DFT results

When BHI* → BI* + H* on Mo(321) is calculated with harmonic transition-state theory on rev-vdW-DF2 (remark: this method missed its lab check on barriers; a lower path, on which other bonds change too, may exist; further bonds break past the saddle), the log10 of the forward rate coefficient in s⁻¹ at 200 °C is 6.1, the log10 of the forward rate coefficient in s⁻¹ at 300 °C is 7.4, the log10 of the forward rate coefficient in s⁻¹ at 400 °C is 8.3 and the common logarithm of the rate constant of the back reaction in s⁻¹ per site, at 300 °C and unit coverages is 6.2.
When SiCH3* → CH3* + Si* on Ru(0001) is calculated with harmonic transition-state theory on optB88-vdW//rev-vdW-DF2 (remark: the same calculation in rev-vdW-DF2 missed its lab check on barriers), the log10 of the forward rate coefficient in s⁻¹ at 200 °C is 0.5, the log10 of the forward rate coefficient in s⁻¹ at 300 °C is 2.6, the log10 of the forward rate coefficient in s⁻¹ at 400 °C is 4.0 and the common logarithm of the rate constant of the back reaction in s⁻¹ per site, at 300 °C and unit coverages is 6.5.
When the reaction O2* → 2 O* on Ir(111) precovered with 1.9 (EtCp) per nm² (1.61 nm² cell) is calculated with harmonic transition-state theory on RPBE//rev-vdW-DF2, the log10 of the forward rate coefficient in s⁻¹ at 200 °C is 13.0, the log10 of the forward rate coefficient in s⁻¹ at 300 °C is 13.1, the log10 of the forward rate coefficient in s⁻¹ at 400 °C is 13.1 and the common logarithm of the rate constant of the back reaction in s⁻¹ per site, at 300 °C and unit coverages is -1.9.
We ran harmonic transition-state theory on RPBE//rev-vdW-DF2 on the loss of hydrogen from SiH3N(C(CH3)(NCH3))(CH3)* to form SiH2N(C(CH3)(NCH3))(CH3)* and H* on the Si-terminated (111) facet of NiSi2 (remark: it probably has a faster way to split; the reactant is unbound in this method, so this means little) and found that its log10 of the forward rate coefficient in s⁻¹ at 200 °C is 11.5, its log10 of the forward rate coefficient in s⁻¹ at 300 °C is 11.7 and its log10 of the forward rate coefficient in s⁻¹ at 400 °C is 11.9.
We ran harmonic transition-state theory on r2SCAN+rVV10//rev-vdW-DF2 on the reaction CH3OH* → CH2OH* + H* on Rh(111) (remark: the same calculation in rev-vdW-DF2 missed its lab check on barriers; the slab's lower magnetic state isn't used) and found that its log10 of the forward rate coefficient in s⁻¹ at 200 °C is 6.8, its log10 of the forward rate coefficient in s⁻¹ at 300 °C is 7.7, its log10 of the forward rate coefficient in s⁻¹ at 400 °C is 8.4, its common logarithm of the rate constant of the back reaction in s⁻¹ per site, at 300 °C and unit coverages is 5.8 and its base-10 logarithm of the reactive sticking coefficient at 300 °C is -1.5.
We ran harmonic transition-state theory on rev-vdW-DF2 on the reaction CH3I* → CH3* + I* on Al-terminated γ-TiAl(110) (remark: this method missed its lab check on barriers) and found that its log10 of the forward rate coefficient in s⁻¹ at 200 °C is 6.3, its log10 of the forward rate coefficient in s⁻¹ at 300 °C is 7.4, its log10 of the forward rate coefficient in s⁻¹ at 400 °C is 8.2, its common logarithm of the rate constant of the back reaction in s⁻¹ per site, at 300 °C and unit coverages is -2.7 and its base-10 logarithm of the reactive sticking coefficient at 300 °C is -4.1.
We ran harmonic transition-state theory on rev-vdW-DF2 on the reaction Mo((CH3)3CN)2(N(CH3)2)2* → Mo((CH3)3CN)2(N(CH3)2)* + N(CH3)2* on Si-terminated tetragonal MoSi2(112) precovered with 15.7 Si per nm² (simulation cell of 1.65 nm² in the surface plane) (remark: this method missed its lab check on clean surfaces' barriers; the surface itself rearranges; the layer rearranges into a lower form than its reference; the search may have missed a lower arrangement of the layer; the layer is metastable; may be too fast, as any rise to the separated fragments isn't counted) and found that its log10 of the forward rate coefficient in s⁻¹ at 200 °C is 9.5, its log10 of the forward rate coefficient in s⁻¹ at 300 °C is 10.0, its log10 of the forward rate coefficient in s⁻¹ at 400 °C is 10.4 and its base-10 logarithm of the reactive sticking coefficient at 300 °C is 0.0.
We ran harmonic transition-state theory on r2SCAN+rVV10//rev-vdW-DF2 on loss of one I atom from adsorbed Al(CH3)2I to the surface, forming Al(CH3)2* and I*, on Al-terminated Al3Ta(110) (remark: the same calculation in rev-vdW-DF2 missed its lab check on barriers) and found that its log10 of the forward rate coefficient in s⁻¹ at 200 °C is 9.0, its log10 of the forward rate coefficient in s⁻¹ at 300 °C is 9.5, its log10 of the forward rate coefficient in s⁻¹ at 400 °C is 9.9, its common logarithm of the rate constant of the back reaction in s⁻¹ per site, at 300 °C and unit coverages is 11.8 and its base-10 logarithm of the reactive sticking coefficient at 300 °C is 0.0.
When CHOH(ads) → COH(ads) + H(ads) on IrAl(110) with mixed Al/Ir termination is calculated with harmonic transition-state theory on r2SCAN+rVV10//rev-vdW-DF2 (remark: the same calculation in rev-vdW-DF2 missed its lab check on barriers), the log10 of the forward rate coefficient in s⁻¹ at 200 °C is 4.0, the log10 of the forward rate coefficient in s⁻¹ at 300 °C is 5.6, the log10 of the forward rate coefficient in s⁻¹ at 400 °C is 6.7 and the common logarithm of the rate constant of the back reaction in s⁻¹ per site, at 300 °C and unit coverages is 1.1.
We ran harmonic transition-state theory on optB88-vdW//rev-vdW-DF2 on the surface reaction CH2C(ads) + O(ads) → CHC(ads) + OH(ads) on W(110) (remark: the same calculation in rev-vdW-DF2 missed its lab check on barriers; a lower path, on which other bonds change too, may exist) and found that its log10(kf/s⁻¹) at 200 °C, per site at unit coverages is -2.5, its log10(kf/s⁻¹) at 300 °C, per site at unit coverages is 0.2, its log10(kf/s⁻¹) at 400 °C, per site at unit coverages is 2.1 and its common logarithm of the rate constant of the back reaction in s⁻¹ per site, at 300 °C and unit coverages is 2.3.
When the reaction TaF5* + SiI3* → TaF4* + SiFI3* on the Si-terminated TaSi2(10-12) surface is calculated with harmonic transition-state theory on optB88-vdW//rev-vdW-DF2 (remark: the same calculation in rev-vdW-DF2 missed its lab check on barriers; further bonds break past the saddle), the log10(kf/s⁻¹) at 200 °C, per site at unit coverages is 5.3, the log10(kf/s⁻¹) at 300 °C, per site at unit coverages is 6.5, the log10(kf/s⁻¹) at 400 °C, per site at unit coverages is 7.4 and the common logarithm of the rate constant of the back reaction in s⁻¹ per site, at 300 °C and unit coverages is 11.9.
When the reaction SiHI3* → SiHI2* + I* on Ni/Si-terminated NiSi(111) is calculated with harmonic transition-state theory on RPBE//rev-vdW-DF2 (remark: the saddle is mainly another motion than the bond's breaking; further bonds break past the saddle; the reactant is unbound in this method, so this means little), the log10 of the forward rate coefficient in s⁻¹ at 200 °C is 10.6, the log10 of the forward rate coefficient in s⁻¹ at 300 °C is 11.0 and the log10 of the forward rate coefficient in s⁻¹ at 400 °C is 11.2.
When the reaction RuH(PF3)2* → RuH(PF3)* + PF3* on Ru/Si-terminated CsCl-type RuSi(110) is calculated with harmonic transition-state theory on RPBE//rev-vdW-DF2, the log10 of the forward rate coefficient in s⁻¹ at 200 °C is 0.4, the log10 of the forward rate coefficient in s⁻¹ at 300 °C is 2.6, the log10 of the forward rate coefficient in s⁻¹ at 400 °C is 4.1 and the common logarithm of the rate constant of the back reaction in s⁻¹ per site, at 300 °C and unit coverages is 3.2.
We ran harmonic transition-state theory on rev-vdW-DF2 on loss of one Cl atom from adsorbed SiClF to the surface, forming SiF* and Cl*, on Si-terminated TiSi2 (C54) (111) (remark: this method missed its lab check on barriers; the saddle has no imaginary mode on a rigid slab; the surface itself rearranges) and found that its log10 of the forward rate coefficient in s⁻¹ at 200 °C is 6.8, its log10 of the forward rate coefficient in s⁻¹ at 300 °C is 7.7, its log10 of the forward rate coefficient in s⁻¹ at 400 °C is 8.4 and its common logarithm of the rate constant of the back reaction in s⁻¹ per site, at 300 °C and unit coverages is 10.2.
We ran harmonic transition-state theory on r2SCAN+rVV10//rev-vdW-DF2 on the reaction Ti(N(CH3)2)2(HCl)(NH2)* → Ti(N(CH3)2)2(NH2)* + HCl* on N/Ti-terminated TiN(100) (remark: the same calculation in rev-vdW-DF2 missed its lab check on barriers; only an estimate, as no saddle converged; a reactant or product has no intact minimum; further bonds break past the saddle) and found that its log10 of the forward rate coefficient in s⁻¹ at 200 °C is 10.3, its log10 of the forward rate coefficient in s⁻¹ at 300 °C is 10.9 and its log10 of the forward rate coefficient in s⁻¹ at 400 °C is 11.3.
When Mo(NH2)Cl3(ad) → Mo(NH)Cl3(ad) + H(ad) on β-Mo2N(001) (Mo/N-terminated) is calculated with harmonic transition-state theory on r2SCAN+rVV10//rev-vdW-DF2 (remark: the same calculation in rev-vdW-DF2 missed its lab check on barriers; may include the slab's own magnetism), the log10 of the forward rate coefficient in s⁻¹ at 200 °C is -1.9, the log10 of the forward rate coefficient in s⁻¹ at 300 °C is 0.8 and the log10 of the forward rate coefficient in s⁻¹ at 400 °C is 2.6.
We ran harmonic transition-state theory on optB88-vdW//rev-vdW-DF2 on SiHCl2(ads) → SiCl2(ads) + H(ads) on CoSi2(110) with mixed Co/Si termination (remark: the same calculation in rev-vdW-DF2 missed its lab check on barriers) and found that its log10 of the forward rate coefficient in s⁻¹ at 200 °C is 12.7, its log10 of the forward rate coefficient in s⁻¹ at 300 °C is 12.8, its log10 of the forward rate coefficient in s⁻¹ at 400 °C is 12.9 and its common logarithm of the rate constant of the back reaction in s⁻¹ per site, at 300 °C and unit coverages is 12.5.
We ran harmonic transition-state theory on optB88-vdW//rev-vdW-DF2 on the surface reaction CH3OH_ads → CH3_ads + OH_ads on Mo3Si(110), Si termination (remark: the same calculation in rev-vdW-DF2 missed its lab check on barriers) and found that its log10 of the forward rate coefficient in s⁻¹ at 200 °C is -0.4, its log10 of the forward rate coefficient in s⁻¹ at 300 °C is 2.0, its log10 of the forward rate coefficient in s⁻¹ at 400 °C is 3.7, its common logarithm of the rate constant of the back reaction in s⁻¹ per site, at 300 °C and unit coverages is -9.6 and its base-10 logarithm of the reactive sticking coefficient at 300 °C is -8.2.
We ran harmonic transition-state theory on optB88-vdW//rev-vdW-DF2 on the reaction TiI4* + Al* → TiI3* + AlI* on Al-terminated Al3Ti(110) (remark: the same calculation in rev-vdW-DF2 missed its lab check on barriers) and found that its log10(kf/s⁻¹) at 200 °C, per site at unit coverages is 9.9, its log10(kf/s⁻¹) at 300 °C, per site at unit coverages is 10.4, its log10(kf/s⁻¹) at 400 °C, per site at unit coverages is 10.8 and its common logarithm of the rate constant of the back reaction in s⁻¹ per site, at 300 °C and unit coverages is 7.9.
We ran harmonic transition-state theory on optB88-vdW//rev-vdW-DF2 on the surface reaction SiF2CH3(a) → CH3(a) + SiF2(a) over Ni-terminated Ni2Si(100) (δ phase, axes b < a < c) (remark: the same calculation in rev-vdW-DF2 missed its lab check on barriers; no saddle was found on the path) and found that its log10 of the forward rate coefficient in s⁻¹ at 200 °C is 8.1, its log10 of the forward rate coefficient in s⁻¹ at 300 °C is 9.1, its log10 of the forward rate coefficient in s⁻¹ at 400 °C is 9.9 and its common logarithm of the rate constant of the back reaction in s⁻¹ per site, at 300 °C and unit coverages is 12.1.
When the reaction Al(N(CH3)3)* → Al* + N(CH3)3* on Ni(111) is calculated with harmonic transition-state theory on rev-vdW-DF2 (remark: this method missed its lab check on barriers), the log10 of the forward rate coefficient in s⁻¹ at 200 °C is 3.7, the log10 of the forward rate coefficient in s⁻¹ at 300 °C is 5.4, the log10 of the forward rate coefficient in s⁻¹ at 400 °C is 6.6 and the common logarithm of the rate constant of the back reaction in s⁻¹ per site, at 300 °C and unit coverages is 8.4.
When the RhH(PF3)4* → RhH(PF3)3* + PF3* step on Si-terminated RhSi(011), MnP prototype, with b < a < c is calculated with harmonic transition-state theory on rev-vdW-DF2 (remark: this method missed its lab check on barriers), the log10 of the forward rate coefficient in s⁻¹ at 200 °C is 6.7, the log10 of the forward rate coefficient in s⁻¹ at 300 °C is 7.7, the log10 of the forward rate coefficient in s⁻¹ at 400 °C is 8.4, the common logarithm of the rate constant of the back reaction in s⁻¹ per site, at 300 °C and unit coverages is -12.2 and the base-10 logarithm of the reactive sticking coefficient at 300 °C is -4.6.
When Al(C2H5)3Cl(ads) → Al(C2H5)3(ads) + Cl(ads) on NiAl(110) with mixed Al/Ni termination is calculated with harmonic transition-state theory on rev-vdW-DF2 (remark: this method missed its lab check on barriers; only an estimate, as no saddle converged), the log10 of the forward rate coefficient in s⁻¹ at 200 °C is 9.4, the log10 of the forward rate coefficient in s⁻¹ at 300 °C is 10.1, the log10 of the forward rate coefficient in s⁻¹ at 400 °C is 10.7 and the common logarithm of the rate constant of the back reaction in s⁻¹ per site, at 300 °C and unit coverages is 8.6.
When H atom transfer from adsorbed SiHBr to the Si-terminated (112) surface of tetragonal WSi2, leaving SiBr* is calculated with harmonic transition-state theory on rev-vdW-DF2 (remark: this method missed its lab check on barriers; the surface itself rearranges; the barrier may be too low, as DFT didn't follow the whole path), the log10 of the forward rate coefficient in s⁻¹ at 200 °C is 7.1, the log10 of the forward rate coefficient in s⁻¹ at 300 °C is 8.1 and the log10 of the forward rate coefficient in s⁻¹ at 400 °C is 8.9.